DFT results

We ran r²SCAN ΔSCF on r²SCAN+rVV10 geometries on an N atom (in C9H17N2Zr; bonded to 2 C and Zr; accepting an H bond from O; one of 2 alike) of the adsorbed product of the step O-H* + ZrCp(NMe2)3 → O-Zr(C5H5)(NMe2)2* + HNMe2 on α-cristobalite SiO2(101) slab with single (Q3) silanols at a coverage of 4.9 nm⁻² (adsorbate coverage of 0.61 per nm²) (remark: not checked against measurements; the product may have lower forms) and found that its shift in N 1s binding energy from that of N bonded to 2 C and Zr in tris(dimethylamido)cyclopentadienylzirconium vapour is 0.55 eV, its initial-state part of the N 1s shift (relative to N bonded to 2 C and Zr in gaseous ZrCp(NMe2)3) is 1.00 eV and its final-state (screening) part of the N 1s shift (relative to N bonded to 2 C and Zr in gaseous ZrCp(NMe2)3) is -0.45 eV.